Relaxed structures from a DFT study of interstitial Li at the P core of the 90° Shockley partial in GaP (F-43m)

They can include metastable forms and reference structures, such as a clean host or a free molecule. Learned potentials proposed many of the starting structures, and made any amorphous part.

The defect in the dipole's cell (Ga288LiP288, charge -3), relaxed in r2SCAN:
577
Lattice="18.8726 -18.9398 0.0166 21.1277 18.9398 -0.0294 0 0 15.4207" pbc="T T T"
P 19.641 -16.179 0.027
Ga 21.84 -15.38 0.026
P 15.064 -13.027 0.025
P 21.744 -13.018 0.018
Ga 17.291 -12.232 0.025
Ga 23.937 -12.193 0.008
P 10.552 -9.882 0.027
P 17.267 -9.863 0.018
P 23.906 -9.848 0.006
Ga 12.792 -9.066 0.009
Ga 19.496 -9.076 0.015
P 19.529 -6.713 0.014
P 26.125 -6.742 0
Ga 28.337 -5.988 0.013
Ga 8.263 -5.879 0.023
Ga 15.09 -5.906 0.009
Ga 21.756 -5.918 0.008
P 28.354 -3.665 -0.002
P 21.862 -3.559 0.01
P 34.807 -3.593 0.036
P 8.177 -3.517 0.023
P 15.214 -3.544 0.004
Ga 3.66 -2.754 0.024
Ga 17.483 -2.759 0.007
Ga 24.091 -2.759 -0.003
P 17.81 -0.409 0.007
P 24.36 -0.407 0.002
P 36.737 -0.411 0.025
Ga 1.077 0.396 0.031
Ga 20.04 0.402 -0.004
P 27.052 2.704 -0.005
P 34.064 2.693 0.018
P 7.336 2.781 -0.007
P 20.328 2.758 0.001
P 13.811 2.893 -0.003
Ga 29.382 3.417 0.049
Ga 36.278 3.54 0.009
Ga 16.003 3.614 0.003
Ga 22.577 3.553 0
P 29.418 5.831 0.017
P 22.681 5.918 0
P 16.072 5.955 0.004
Ga 31.67 6.649 0.011
Ga 18.277 6.732 -0.002
Ga 24.925 6.697 0.005
P 18.294 9.083 -0.001
P 24.955 9.067 0.001
Ga 13.875 9.844 0.014
Ga 20.504 9.873 -0.004
Ga 27.191 9.86 0.011
P 13.843 12.183 0.039
P 20.465 12.23 -0.007
P 27.165 12.232 -0.001
Ga 16.029 13.005 0.007
Ga 22.678 13.021 -0.007
P 22.575 15.38 -0.011
Ga 18.105 16.169 0.004
Ga 30.538 -2.884 0.084
P 3.323 -0.399 0.081
Ga 34.471 0.316 0.106
Ga 7.599 0.396 0.057
Ga 13.379 0.595 0.24
P 31.014 -0.681 0.39
Ga 11.159 0.593 1.303
P 11.765 -3.431 1.797
P 10.551 2.839 1.833
P 18.427 -13.015 1.949
P 25.042 -12.977 1.921
Ga 20.641 -12.226 1.945
P 13.902 -9.878 1.943
P 20.606 -9.865 1.94
P 27.219 -9.852 1.916
Ga 16.144 -9.076 1.947
Ga 22.82 -9.067 1.937
Ga 29.443 -9.117 1.926
P 29.435 -6.792 1.925
P 16.183 -6.701 1.95
P 22.843 -6.713 1.935
P 9.447 -6.637 1.945
Ga 18.43 -5.918 1.944
Ga 25.062 -5.933 1.927
Ga 11.704 -5.82 1.881
P 18.548 -3.553 1.95
P 25.14 -3.578 1.924
Ga 20.796 -2.752 1.939
Ga 27.359 -2.81 1.915
Ga 14.114 -2.698 1.912
P 27.587 -0.452 1.875
P 21.066 -0.395 1.947
Ga 23.312 0.406 1.922
Ga 37.815 0.398 1.931
P 4.075 2.765 1.935
P 17.037 2.76 1.93
P 23.672 2.758 1.931
Ga 25.964 3.52 1.931
Ga 6.242 3.616 1.899
Ga 19.252 3.558 1.932
Ga 12.713 3.681 1.902
P 32.789 5.803 1.933
P 19.357 5.921 1.927
P 26.044 5.898 1.933
P 12.762 6.008 1.924
Ga 14.978 6.731 1.929
Ga 21.579 6.716 1.927
Ga 8.369 6.753 1.879
P 14.984 9.07 1.934
P 21.612 9.08 1.925
P 28.332 9.056 1.935
Ga 17.186 9.863 1.927
Ga 23.838 9.874 1.927
P 17.149 12.21 1.924
P 23.813 12.239 1.924
Ga 19.346 13.011 1.923
Ga 26.04 13.046 1.928
P 19.247 15.362 1.917
Ga 21.434 16.168 1.917
P 21.166 18.53 1.925
P 16.324 -16.179 1.956
Ga 18.532 -15.378 1.956
Ga 13.9 -12.273 1.954
Ga 9.437 -9.039 1.954
Ga 31.626 -5.98 2.001
P 31.585 -3.654 2.048
P 4.83 -3.528 1.958
Ga 7.06 -2.682 1.989
Ga 33.735 -2.716 1.963
P 14.623 -0.382 1.984
P 33.351 -0.419 1.998
Ga 4.464 0.409 1.993
Ga 16.818 0.397 1.959
P 30.487 2.6 1.997
Ga 32.847 3.367 1.954
Ga 28.31 6.655 1.951
P 6.75 -0.325 2.11
Ga 29.833 0.274 2.126
P 11.308 -0.348 3.527
Ga 34.611 0.355 3.737
Ga 26.117 -9.1 3.848
P 12.806 -6.637 3.842
Ga 28.338 -6.066 3.847
P 28.329 -3.754 3.828
P 34.857 -3.598 3.849
Ga 10.749 -2.641 3.776
Ga 26.586 0.36 3.786
P 13.738 2.77 3.818
P 7.282 2.893 3.849
Ga 9.478 3.667 3.779
P 9.468 6.005 3.8
P 27.218 12.29 3.85
P 22.565 15.37 3.848
P 19.653 -16.175 3.884
Ga 21.854 -15.377 3.883
P 15.081 -13.018 3.876
P 21.747 -13.018 3.873
Ga 17.305 -12.226 3.875
Ga 23.949 -12.222 3.863
P 10.554 -9.874 3.877
P 17.278 -9.86 3.871
P 23.908 -9.871 3.861
Ga 19.505 -9.073 3.868
Ga 12.786 -9.034 3.861
P 26.115 -6.764 3.853
P 19.54 -6.711 3.866
Ga 15.071 -5.876 3.875
Ga 21.766 -5.913 3.862
Ga 8.335 -5.774 3.878
P 21.877 -3.555 3.861
P 15.163 -3.505 3.884
P 8.357 -3.36 3.884
Ga 3.641 -2.763 3.877
Ga 24.107 -2.764 3.852
Ga 17.453 -2.741 3.876
P 3.329 -0.402 3.881
P 17.786 -0.39 3.932
P 24.358 -0.407 3.854
P 36.843 -0.41 3.887
Ga 1.103 0.403 3.87
Ga 13.516 0.391 3.892
Ga 20.03 0.407 3.895
P 27.067 2.703 3.871
P 34.102 2.713 3.867
P 20.331 2.764 3.862
Ga 29.418 3.42 3.922
Ga 15.948 3.548 3.851
Ga 22.577 3.563 3.855
Ga 36.308 3.553 3.852
P 29.427 5.832 3.893
P 16.044 5.908 3.852
P 22.687 5.93 3.855
Ga 18.256 6.702 3.853
Ga 24.932 6.717 3.853
Ga 31.678 6.66 3.853
Ga 11.673 6.76 3.851
P 11.668 9.091 3.853
P 18.284 9.059 3.85
P 24.973 9.093 3.853
Ga 13.887 9.832 3.865
Ga 20.495 9.859 3.853
Ga 27.216 9.899 3.852
P 13.873 12.163 3.879
P 20.461 12.217 3.85
Ga 16.054 12.999 3.853
Ga 22.672 13.012 3.852
Ga 18.155 16.17 3.852
Ga 30.467 -2.909 3.984
Ga 7.734 0.588 4.111
P 29.915 -0.606 4.477
Ga 9.95 0.585 5.174
P 27.859 -0.588 5.521
Ga 27.368 -2.887 5.744
P 33.568 -0.438 5.652
P 10.521 2.831 5.689
Ga 8.374 6.747 5.743
P 16.329 -16.175 5.818
Ga 18.539 -15.377 5.817
P 18.429 -13.012 5.807
P 25.042 -12.973 5.804
Ga 13.946 -12.219 5.799
Ga 20.644 -12.225 5.803
P 20.609 -9.863 5.797
P 13.923 -9.842 5.788
P 27.223 -9.849 5.777
Ga 16.163 -9.061 5.796
Ga 22.823 -9.067 5.788
Ga 29.44 -9.096 5.797
Ga 9.437 -9.035 5.801
P 29.436 -6.763 5.796
P 16.2 -6.694 5.79
P 22.848 -6.712 5.789
P 9.445 -6.637 5.804
Ga 31.65 -6.02 5.819
Ga 18.444 -5.913 5.793
Ga 25.069 -5.943 5.782
Ga 11.7 -5.82 5.787
P 31.627 -3.687 5.849
P 4.807 -3.554 5.798
P 18.567 -3.553 5.79
P 25.145 -3.592 5.781
P 11.751 -3.428 5.786
Ga 20.815 -2.751 5.79
Ga 33.765 -2.803 5.761
Ga 7.022 -2.697 5.795
Ga 14.069 -2.676 5.832
P 21.121 -0.397 5.801
Ga 4.308 0.402 5.842
Ga 16.651 0.409 5.848
Ga 23.355 0.413 5.786
Ga 37.868 0.409 5.799
P 4.068 2.77 5.8
P 17.012 2.76 5.788
P 23.671 2.768 5.784
Ga 25.947 3.544 5.767
Ga 32.953 3.531 5.785
Ga 6.244 3.618 5.799
Ga 12.722 3.588 5.754
Ga 19.241 3.553 5.785
P 12.751 5.942 5.765
P 19.35 5.918 5.784
P 26.04 5.916 5.782
P 32.845 5.908 5.784
Ga 14.964 6.701 5.78
Ga 21.575 6.711 5.781
Ga 28.298 6.692 5.788
P 14.983 9.044 5.784
P 21.609 9.074 5.782
P 28.326 9.08 5.783
Ga 17.187 9.844 5.778
Ga 23.836 9.861 5.782
P 17.16 12.191 5.771
P 23.805 12.225 5.779
Ga 19.355 13.007 5.782
Ga 26.03 13.027 5.774
P 19.262 15.361 5.779
Ga 21.451 16.174 5.785
P 21.227 18.542 5.803
P 6.494 -0.381 5.869
P 30.711 2.684 5.852
P 14.361 -0.322 5.953
Ga 31.385 0.372 6.017
P 9.799 -0.37 7.38
Ga 10.399 -2.665 7.626
P 24.517 -0.402 7.643
Ga 34.556 0.342 7.592
Ga 26.84 0.374 7.596
Ga 9.493 3.638 7.633
Ga 21.853 -15.372 7.744
P 15.074 -13.016 7.733
P 21.754 -13.008 7.732
Ga 17.303 -12.224 7.734
Ga 23.948 -12.179 7.72
P 10.556 -9.856 7.734
P 17.275 -9.855 7.728
P 23.923 -9.83 7.717
Ga 12.798 -9.052 7.718
Ga 19.506 -9.068 7.726
Ga 26.14 -9.055 7.704
P 12.835 -6.672 7.696
P 19.542 -6.703 7.724
P 26.163 -6.704 7.712
Ga 8.263 -5.877 7.733
Ga 15.093 -5.9 7.719
Ga 21.773 -5.909 7.719
Ga 28.385 -5.942 7.723
P 28.447 -3.583 7.71
P 34.848 -3.636 7.69
P 8.176 -3.515 7.735
P 15.215 -3.539 7.714
P 21.893 -3.545 7.716
Ga 3.667 -2.756 7.745
Ga 17.483 -2.754 7.719
Ga 24.132 -2.751 7.707
P 17.809 -0.403 7.718
P 36.783 -0.418 7.701
Ga 20.039 0.407 7.707
P 27.115 2.731 7.659
P 34.091 2.703 7.712
P 7.335 2.781 7.706
P 20.328 2.764 7.714
P 13.808 2.893 7.708
Ga 29.432 3.479 7.714
Ga 15.999 3.617 7.715
Ga 22.577 3.561 7.71
Ga 36.309 3.553 7.717
P 22.68 5.924 7.712
P 29.43 5.873 7.707
P 9.462 5.978 7.666
P 16.07 5.957 7.713
Ga 11.672 6.729 7.691
Ga 18.275 6.733 7.712
Ga 24.926 6.696 7.715
Ga 31.681 6.686 7.705
P 11.666 9.066 7.7
P 18.294 9.083 7.713
P 24.955 9.067 7.713
Ga 13.885 9.81 7.711
Ga 20.505 9.871 7.712
Ga 27.19 9.865 7.712
P 13.867 12.142 7.723
P 20.47 12.227 7.713
P 27.164 12.235 7.708
Ga 16.055 12.962 7.694
Ga 22.683 13.019 7.712
P 22.583 15.377 7.714
Ga 18.138 16.154 7.7
P 19.655 -16.173 7.75
Ga 30.687 -2.903 7.836
P 3.349 -0.398 7.815
Ga 1.115 0.404 7.784
Ga 7.599 0.396 7.772
Ga 13.375 0.596 7.953
P 31.312 -0.604 8.212
Ga 11.157 0.593 9.016
P 33.323 -0.592 9.344
P 11.766 -3.428 9.508
P 10.55 2.838 9.544
P 25.043 -12.973 9.633
P 27.216 -9.848 9.63
Ga 22.828 -9.058 9.648
Ga 29.433 -9.112 9.641
P 29.425 -6.782 9.649
P 22.86 -6.701 9.645
Ga 25.082 -5.914 9.64
Ga 11.705 -5.816 9.593
P 25.181 -3.556 9.634
Ga 33.748 -2.911 9.623
Ga 27.412 -2.79 9.644
Ga 14.114 -2.696 9.622
Ga 20.809 -2.748 9.639
P 21.115 -0.393 9.624
P 27.687 -0.428 9.608
Ga 23.386 0.402 9.576
P 17.036 2.765 9.641
P 23.698 2.756 9.625
Ga 32.836 3.415 9.624
Ga 25.997 3.494 9.625
Ga 6.245 3.62 9.614
Ga 19.251 3.563 9.644
Ga 12.712 3.68 9.614
P 32.793 5.833 9.627
P 19.356 5.925 9.641
P 26.055 5.882 9.634
P 12.762 6.005 9.636
Ga 14.979 6.727 9.641
Ga 21.58 6.717 9.642
Ga 28.305 6.68 9.638
Ga 8.368 6.755 9.591
P 14.984 9.064 9.647
P 21.612 9.08 9.642
P 28.331 9.071 9.638
Ga 17.184 9.861 9.642
Ga 23.84 9.871 9.641
P 17.145 12.211 9.642
P 23.814 12.236 9.642
Ga 19.343 13.009 9.638
Ga 26.042 13.043 9.643
P 19.237 15.364 9.637
Ga 21.427 16.169 9.635
P 21.13 18.531 9.645
P 16.324 -16.178 9.67
Ga 18.536 -15.375 9.673
P 18.427 -13.013 9.662
Ga 13.909 -12.262 9.659
Ga 20.643 -12.221 9.657
P 13.905 -9.869 9.652
P 20.613 -9.859 9.651
Ga 16.148 -9.072 9.657
Ga 9.439 -9.03 9.665
P 16.188 -6.697 9.659
P 9.448 -6.632 9.656
Ga 31.645 -6.086 9.685
Ga 18.435 -5.914 9.652
P 4.833 -3.531 9.677
P 18.558 -3.548 9.654
Ga 7.062 -2.684 9.705
P 14.623 -0.381 9.694
Ga 4.476 0.411 9.722
Ga 16.816 0.401 9.668
Ga 37.766 0.397 9.654
P 30.48 2.68 9.678
P 4.08 2.767 9.653
P 31.614 -3.784 9.758
P 6.758 -0.326 9.83
Ga 29.916 0.344 9.786
P 11.31 -0.348 11.24
Ga 10.751 -2.641 11.489
P 24.342 -0.417 11.535
P 36.61 -0.414 11.515
Ga 34.259 0.323 11.477
P 34.027 2.698 11.541
P 13.739 2.77 11.529
Ga 9.479 3.667 11.49
P 9.467 6.004 11.51
P 19.651 -16.175 11.598
Ga 21.854 -15.374 11.595
P 15.056 -13.043 11.585
P 21.748 -13.015 11.584
Ga 17.287 -12.242 11.586
Ga 23.951 -12.214 11.575
P 10.558 -9.867 11.588
P 17.268 -9.872 11.58
P 23.915 -9.86 11.573
Ga 19.498 -9.08 11.577
Ga 26.125 -9.076 11.562
Ga 12.79 -9.031 11.573
P 19.537 -6.717 11.574
P 26.134 -6.733 11.569
P 12.808 -6.635 11.552
Ga 28.351 -5.983 11.574
Ga 15.073 -5.875 11.584
Ga 21.763 -5.917 11.57
Ga 8.336 -5.777 11.592
P 28.374 -3.653 11.579
P 21.876 -3.559 11.563
P 34.817 -3.595 11.599
P 15.167 -3.504 11.592
P 8.36 -3.362 11.598
Ga 3.634 -2.763 11.591
Ga 24.108 -2.773 11.563
Ga 17.458 -2.74 11.58
P 30.938 -0.587 11.599
P 3.309 -0.404 11.593
P 17.802 -0.39 11.629
Ga 26.58 0.287 11.602
Ga 1.074 0.399 11.586
Ga 13.519 0.391 11.604
Ga 20.054 0.403 11.578
P 27.084 2.69 11.587
P 20.342 2.761 11.564
P 7.285 2.893 11.561
Ga 29.422 3.547 11.606
Ga 36.272 3.521 11.555
Ga 15.948 3.552 11.563
Ga 22.592 3.551 11.558
P 16.043 5.912 11.569
P 22.694 5.921 11.561
P 29.422 5.906 11.598
Ga 18.254 6.707 11.568
Ga 24.94 6.704 11.56
Ga 31.692 6.672 11.567
Ga 11.671 6.759 11.56
P 11.664 9.089 11.562
P 18.279 9.065 11.569
P 24.976 9.082 11.561
Ga 13.887 9.817 11.583
Ga 20.491 9.862 11.568
Ga 27.217 9.895 11.567
P 13.864 12.141 11.604
P 20.453 12.221 11.568
P 27.221 12.286 11.563
Ga 16.035 12.994 11.573
Ga 22.666 13.012 11.565
P 22.556 15.371 11.564
Ga 18.11 16.175 11.555
Ga 30.552 -2.852 11.653
Ga 7.742 0.589 11.825
Li 29.12 0.945 12.378
Ga 9.954 0.586 12.888
P 10.525 2.833 13.4
P 16.29 -16.187 13.518
Ga 18.512 -15.391 13.52
P 18.413 -13.025 13.516
P 25.04 -12.975 13.514
Ga 13.926 -12.244 13.514
Ga 20.631 -12.234 13.512
P 13.913 -9.86 13.498
P 20.599 -9.871 13.507
P 27.218 -9.853 13.487
Ga 16.154 -9.073 13.506
Ga 22.813 -9.072 13.498
Ga 29.432 -9.094 13.502
Ga 9.439 -9.042 13.519
P 29.422 -6.766 13.507
P 16.194 -6.704 13.499
P 22.836 -6.719 13.499
P 9.447 -6.642 13.517
Ga 31.63 -6.011 13.537
Ga 18.438 -5.92 13.501
Ga 25.054 -5.937 13.495
Ga 11.701 -5.823 13.499
P 4.807 -3.557 13.506
P 18.562 -3.559 13.495
P 25.128 -3.593 13.496
P 11.754 -3.429 13.497
Ga 20.809 -2.758 13.494
Ga 27.336 -2.803 13.494
Ga 33.708 -2.788 13.535
Ga 7.021 -2.698 13.504
Ga 14.073 -2.677 13.542
P 27.684 -0.52 13.489
P 21.107 -0.404 13.498
P 33.488 -0.436 13.539
Ga 4.306 0.4 13.545
Ga 23.338 0.404 13.49
Ga 37.708 0.384 13.472
P 4.069 2.769 13.509
P 17.017 2.759 13.496
P 23.676 2.758 13.491
Ga 19.247 3.547 13.489
Ga 25.957 3.533 13.498
Ga 32.9 3.471 13.509
Ga 6.244 3.618 13.508
Ga 12.725 3.589 13.464
P 12.752 5.943 13.475
P 19.354 5.914 13.492
P 26.039 5.907 13.494
P 32.823 5.866 13.496
Ga 8.371 6.746 13.452
Ga 14.963 6.709 13.498
Ga 21.58 6.705 13.489
Ga 28.292 6.691 13.53
P 14.977 9.053 13.511
P 21.61 9.069 13.49
P 28.327 9.077 13.502
Ga 17.178 9.859 13.496
Ga 23.837 9.857 13.489
P 17.138 12.211 13.5
P 23.805 12.222 13.486
Ga 19.334 13.021 13.492
Ga 26.029 13.024 13.485
P 19.226 15.378 13.49
Ga 21.42 16.179 13.488
P 21.121 18.542 13.479
P 31.583 -3.695 13.57
P 6.492 -0.382 13.576
Ga 16.664 0.406 13.551
P 30.624 2.668 13.557
P 14.37 -0.323 13.661
Ga 31.188 0.254 13.745
P 9.799 -0.371 15.09
Ga 10.4 -2.666 15.336
Ga 26.618 0.348 15.329
Ga 9.494 3.639 15.342
Ga 26.12 -9.08 15.414
P 12.832 -6.682 15.407
P 9.463 5.979 15.374
Ga 11.673 6.732 15.398
P 11.666 9.067 15.403
